Simulation summary

compound; theory; work of separation [J m⁻²]; shortest distance across the interface [Å]; work function difference (TiC minus Sb2Te) [eV]
cubic TiC (100) on top of trigonal Sb2Te (0001); r2SCAN+rVV10; 0.61; 2.25; 0.29